compound & space group & system & method & remark & result & experimental value \\
\hline
PbCsI$_{3}$ & I4/mcm & +1.2% strain applied along the [100] axis & PBEsol & - & lattice parameter c 12.68 Å; density 5.072 g/cm³; mean distance to the closest neighbouring atom 3.304 Å; d$_{min}$(I–first shell) 3.158 Å; maximum distance from I to its first-shell neighbors 3.171 Å; mean strain normal to the load axis -0.454 % & - \\
InTi & Pm$\bar{3}$m & at the lattice parameters of HfIn & vdW-DF-cx & - & DOS within ~0.2 eV of E$_{F}$ 1.385 states/eV per atom; spin polarization around the Fermi energy 26.28 %; max. atomic spin moment m$_{s}$ 0.642 μB & - \\
SiO$_{2}$ & P6$_{2}$22 & - & r2SCAN & - & cell length a 5.062 Å; lattice parameter c 5.544 Å; density 2.433 g/cm³; mean distance to the closest neighbouring atom 1.609 Å; d$_{min}$(Si–first shell) 1.609 Å; maximum distance from Si to its first-shell neighbors 1.609 Å & a = 4.999, c = 5.459 Å (β-quartz), density = 2.533 g/cm³ (β-quartz) \\
Sc2BiAlO6 & P-6m2 & - & SCAN & - & E$_{f}$ -2.8 eV atom⁻¹ & - \\
Nb2ZrC & P63/mmc & - & PBEsol & - & DOS within ~0.2 eV of E$_{F}$ 1.052 states/eV per atom & - \\
V$_{2}$Ag$_{4}$O$_{7}$ & P$\bar{3}$m1 & - & r2SCAN & - & conduction-band effective mass 0.49 m_0 & - \\
MoS$_{2}$ & - & nanosheet, +0.5% in-plane uniaxial strain perpendicular to the shortest lattice vector & SCAN & - & conduction band minimum below the vacuum level 4.5 eV & - \\
GeBrI & - & nanosheet & r2SCAN & doubtful & conduction band minimum below the vacuum level 4.1 eV & - \\
ordered Cd$_{0.8}$Hg$_{0.2}$Se & I$\bar{4}$m2 & - & PET-MAD-S 1.6 (machine-learned potential) & without LO-TO splitting & maximum zone-center phonon frequency (no LO-TO splitting) 191 cm-1 & - \\
Ba2PbSnO6 & Fm-3m & - & MACE-MPA-0 (machine-learned potential) & - & bulk modulus 120 GPa & - \\
trigonal Se & P3221 & - & LDA+SOC & - & calculated band gap E$_{g}$ 0.7 eV & band gap = 1.74 eV \\
Al$_{2}$Co$_{2}$Ti$_{3}$ & C2/m & (001) in-plane biaxial strain of -0.75% & PBE & - & DOS within ~0.2 eV of E$_{F}$ 0.858 states/eV per atom & - \\
zinc-blende ZnTe & - & - & PBE & - & conduction-band effective mass 0.08 m_0 & electron mass = 0.12 m_e (weighted average over directions) \\
cubic perovskite PbSnO3 & Pm-3m & - & r2SCAN & - & E$_{f}$ -1.5 eV atom⁻¹ & - \\
MgHg2O3 & Cmc21 & - & PBE & - & density 8.108 g/cm³; mean distance to the closest neighbouring atom 2.089 Å; cell length a 3.516 Å; lattice parameter b 18.92 Å; lattice parameter c 5.830 Å; average Hg-site bond length (4 nearest neighbors) 2.299 Å & - \\
KNbO3 & Amm2 & -2% uniaxial strain along [100] & GW (G0W0@LDA) & - & calculated E$_{g}$ (direct) 5.018 eV & - \\
TaSi$_{3}$C$_{4}$ & P3m1 & - & MACE-MPA-0 (machine-learned potential) & - & E$_{f}$ -0.2 eV atom⁻¹ & - \\
HgPbSSe & R3m & - & r²SCAN+rVV10 & - & calculated band gap E$_{g}$ 0.6 eV & - \\
ordered CuIn$_{0.5}$Al$_{0.5}$O$_{2}$ & P$\bar{3}$m1 & (0001) in-plane biaxial strain of -1.6% & PBEsol & - & V/N 11 Å3/atom & - \\
SnHfSeS$_{3}$ & - & nanosheet, uniaxially strained by -2% along a shortest lattice vector & PBEsol & - & resulting in-plane strain in the transverse direction 0.478 % & - \\
SnMn$_{3}$As & R$\bar{3}$m & - & PBE & not the ground state & V/N 19 Å3/atom & - \\
Ir2PtNiGe4 & Pm & - & PET-OMat-S (machine-learned potential) & - & bulk modulus 153 GPa & - \\
BiLi$_{2}$SbS$_{4}$ & Pmma & 1.5 GPa & r2SCAN & doubtful & d$_{min}$(S–first shell) 2.661 Å; maximum distance from S to its first-shell neighbors 2.853 Å & - \\
ZnPbO$_{2}$ & P4/nmm & - & PBEsol & doubtful: the gap is so narrow that the bands may be inverted & hole conductivity effective mass (directional harmonic mean) 0.803 m_0 & - \\